With r2SCAN, we obtain for triclinic Rh13Al2 (P-1, no. 2) an average Bader charge of Rh of -0.31 e and an average Bader charge of Al of 2.00 e.

With r2SCAN, we obtain for monoclinic Zr3TiCo3 (C2/m, no. 12) an average Bader charge of Zr of 1.29 e, an average Bader charge of Ti of 1.06 e and an average Bader charge of Co of -1.64 e.

With r2SCAN+rVV10, we obtain for monoclinic C3H7N11O2 (Cc, no. 9) an average Bader charge of C of 1.54 e, an average Bader charge of H of 0.50 e, an average Bader charge of O of -0.56 e and an average Bader charge of N of -0.63 e.

With r2SCAN, we obtain for ScNiZn3 (Pm-3m) an average Bader charge of Sc of 1.54 e, an average Bader charge of Ni of -0.65 e and an average Bader charge of Zn of -0.30 e.

With r2SCAN, we obtain for trigonal Ti4Ge2CO (P-3m1, no. 164) an average Bader charge of Ti of 1.42 e, an average Bader charge of Ge of -1.08 e, an average Bader charge of C of -2.02 e and an average Bader charge of O of -1.50 e.

With r2SCAN, we obtain for cubic ZrPtSn (F-43m, no. 216) an average Bader charge of Zr of 1.76 e, an average Bader charge of Pt of -1.92 e and an average Bader charge of Sn of 0.16 e.

Calculations on orthorhombic CaTi4N6 (Cmcm, no. 63) with r2SCAN yield an average Bader charge of Ca of 1.48 e, an average Bader charge of Ti of 2.05 e and an average Bader charge of N of -1.61 e.

Calculations on orthorhombic HfSe2Cl12 (Fdd2, no. 43) with r2SCAN+rVV10 yield an average Bader charge of Hf of 2.49 e, an average Bader charge of Se of 1.34 e and an average Bader charge of Cl of -0.43 e.